Simulation summary

[linear response in r²SCAN] Sc-Ni-Zn compound Sc₃Ni₃Zn (space group #63): electron-phonon coupling constant λ = 0.32
[linear response in r²SCAN] YZr₃N₄ (yttrium zirconium nitride) (space group #221): electron-phonon coupling constant λ = 0.70
[linear response in r²SCAN] V₅B₆ (vanadium boride) (space group #65): electron-phonon coupling constant λ = 0.24
[linear response in r²SCAN] CaRu₆P₄ (calcium ruthenium phosphide) (space group #187): electron-phonon coupling constant λ = 0.34
[linear response in r²SCAN] RuZn6 (space group Fm-3m): electron-phonon coupling constant λ = 0.49
[linear response in r²SCAN] NbMoGaC (niobium molybdenum gallium carbide) (space group #186), spin-orbit: if heavy: electron-phonon coupling constant λ = 0.76
[linear response in r²SCAN] AlTi3N2 (space group P63/mmc): electron-phonon coupling constant λ = 0.52
[linear response in r²SCAN] V₄SiC₂ (space group #63): electron-phonon coupling constant λ = 0.37
[linear response in r²SCAN] Sc-Cu-Ga compound Sc₂Cu₅Ga₃ (space group #166), spin-orbit: if heavy: electron-phonon coupling constant λ = 0.43
[linear response in r²SCAN] Pd₆HgTe₂ (palladium mercury telluride) (space group #107): electron-phonon coupling constant λ = 0.44
[linear response in r²SCAN] Sc₃As₂Se (space group #71): electron-phonon coupling constant λ = 0.21
[linear response in r²SCAN] ZrNbC₂ (zirconium niobium carbide) (space group #12), spin-orbit: if heavy: electron-phonon coupling constant λ = 0.62
[linear response in r²SCAN] Zr2InN (space group P63/mmc): electron-phonon coupling constant λ = 0.41
[linear response in PBEsol] V₆GaC₄ (vanadium gallium carbide) (space group #63): electron-phonon coupling constant λ = 0.32
[linear response in PBEsol] TiNb₅C₅ (titanium niobium carbide) (space group #8): electron-phonon coupling constant λ = 0.32
[linear response in r²SCAN] Sc₃NiSi₃ (scandium nickel silicide) (space group #12): electron-phonon coupling constant λ = 0.33
[linear response in PBEsol] ZrTi₃N₄ (zirconium titanium nitride) (space group #221): electron-phonon coupling constant λ = 0.76
[linear response in r²SCAN] TlSc4Se3 (space group P63/mmc): electron-phonon coupling constant λ = 0.65
[linear response in r²SCAN] Lu-Pt-Sn compound LuPtSn (space group #189): electron-phonon coupling constant λ = 0.25
[linear response in r²SCAN] MgB (magnesium boride) (space group #166): electron-phonon coupling constant λ = 0.40
[linear response in r²SCAN] CaNbO3 (space group Pnma): electron-phonon coupling constant λ = 0.35
[linear response in r²SCAN] Ti₂InN (titanium indium nitride) (space group #194): electron-phonon coupling constant λ = 0.45
[linear response in r²SCAN] Zr₄CuGe (zirconium copper germanide) (space group #124), spin-orbit: if heavy: electron-phonon coupling constant λ = 0.93
[linear response in r²SCAN] Cu-Al compound Cu₂Al (space group #63): electron-phonon coupling constant λ = 0.27
[linear response in r²SCAN] La-Mg-Cu compound LaMgCu (space group #189): electron-phonon coupling constant λ = 0.79
[linear response in r²SCAN] InZr₄N₃ (indium zirconium nitride) (space group #194): electron-phonon coupling constant λ = 0.36
[linear response in r²SCAN] V2InC (space group P63/mmc): electron-phonon coupling constant λ = 0.34
[linear response in r²SCAN] TiNb2C3 (space group C2/m): electron-phonon coupling constant λ = 0.674
[linear response in r²SCAN] La2Al7 (space group P-3m1): electron-phonon coupling constant λ = 0.39
[linear response in r²SCAN] Ti-Cu-Ga compound TiCuGa₂ (space group #123): electron-phonon coupling constant λ = 0.22
[linear response in r²SCAN] La₂SeCl₂ (space group #166): electron-phonon coupling constant λ = 0.49
[linear response in PBEsol] Sc3Ni4As4 (space group Immm): electron-phonon coupling constant λ = 0.21